Computed values

gas-phase dissociative ionization e⁻ + PdCl2(cod) → PdCl2⁺ + cod + 2 e⁻, cod: 1,5-cyclooctadiene by B2GP-PLYP-D3(BJ)//ωB97X-D3(BJ) (remark: not checked against measurements) -> thermochemical threshold energy at 0 K 13.80 eV
gas-phase dissociative electron capture by Pt(OH)[MeC(NMe)2] yielding Pt(OH)⁻ and neutral MeC(NMe)2, Me-amd: N,N'-dimethylacetamidinato by B2GP-PLYP-D3(BJ)//ωB97X-D3(BJ) (remark: not checked against measurements) -> thermochemical threshold energy at 0 K 2.23 eV